[DFT-PBEsol] Cu2SiSTeSe (space group No. 4): ΔEf = -0.23 eV per atom
[DFT-PBEsol] Sc2Ir3Zn (space group No. 164): ΔEf = -0.73 eV per atom
[TM] YNiP2 (space group No. 119): ΔEf = -1.08 eV per atom
[PET-OMat-S+D3(BJ) (machine-learned potential)] InGa5N6 (space group No. 156): ΔEf = -0.48 eV per atom
[hybrid DFT (HSE06)] Ti3Pd5 (space group No. 123): ΔEf = -0.76 eV per atom
[r2SCAN+D3(BJ)] Hf3Se2S3Te (space group No. 1): ΔEf = -1.62 eV per atom
[DFT (r2SCAN)] Au3PSe4 (space group No. 31): ΔEf = 0.02 eV per atom
[DFT-PBEsol] Ba8Cu3Au (space group No. 12): ΔEf = -0.09 eV per atom
[r2SCAN+SOC] Sr2PtZn3 (space group R-3m): ΔEf = -0.38 eV per atom
[rev-vdW-DF2] W2ReS5Te (space group No. 8) (remark: doubtful: it includes the strain energy of another functional's geometry): ΔEf = -0.64 eV per atom
[DFT-PBEsol] Cd2ZnTe3 (space group Cmc21): ΔEf = -0.37 eV per atom
[DFT-PBEsol] AgAl2S3I (space group Cm): ΔEf = -0.84 eV per atom
[OFR2] Zr2PdSb3 (space group No. 115): ΔEf = -0.65 eV per atom
[MACE-MPA-0 (machine-learned potential)] TaSi3C4 (space group R3m): ΔEf = -0.11 eV per atom
[BEEF-vdW] ordered ZnSe0.75Te0.25 (space group No. 160): ΔEf = -0.64 eV per atom
[LAK] ordered Ga0.5Al0.5BN2 (space group No. 160) (remark: doubtful: it includes the strain energy of another functional's geometry): ΔEf = -0.81 eV per atom